When FeCoB2 (space group Amm2, No. 38) is calculated with PBEsol, the N(E) within ~0.4 eV of EF is 0.655 states/eV per atom, the spin polarization near EF is -17.72 % and the maximum spin magnetic moment on a single atom is 0.798 μ_B.
When an isolated sheet of PtClBr (two layers, parallel, Br over Cl) is calculated with PW91, the computed energy gap is 0.00 eV.
We ran LDA on ZrWSn2Se4S4 (space group C2/m, No. 12) (1 + 1 superlattice) and found that its volume per atom is 23.4 Å^3/atom.
When Zr2CN (space group P-6m2, No. 187) (2 + 2 superlattice) is calculated with PBEsol, the N(E) within ~0.4 eV of EF is 0.259 states/eV per atom.
We ran PBEsol on ordered CdMg0.5Zn0.5AsI (space group Pm, No. 6) (2 + 2 superlattice) and found that its volume per atom is 31.3 Å^3/atom.
When AlBSb2 (space group P-4m2, No. 115) is calculated with r2SCAN, the formation energy per atom is 0.23 eV/atom.
We ran PBEsol on CoPdBiAs (space group Pmm2) and found that its volume per atom is 17.7 Å^3/atom.
We ran AM05 on Ta2HfNbV2C4 (space group Pc, No. 7) (2 + 2 superlattice) and found that its N(E) within ~0.4 eV of EF is 0.332 states/eV per atom.
When an isolated sheet of tin(IV) selenide (SnSe2) (two layers, parallel, Se over Se) is calculated with PET-MAD-S 1.6+D3(BJ) (machine-learned potential), the interlayer binding energy Eb of the two sheets is 0.171 J/m2.
We ran WC on BaPBr (space group Cc, No. 9) (remark: doubtful: the gap is so narrow that the bands may be inverted) and found that its me* is 0.26 m0.
We ran SevenNet-0 (machine-learned potential) on ordered ZrSnS2Se0.5Te1.5 (space group Pm, No. 6) (2 + 2 superlattice) and found that its volume per atom is 28.1 Å^3/atom.
When MnCoNi (space group I4mm, No. 107) is calculated with MEAM (force field), the volume per atom is 11.4 Å^3/atom.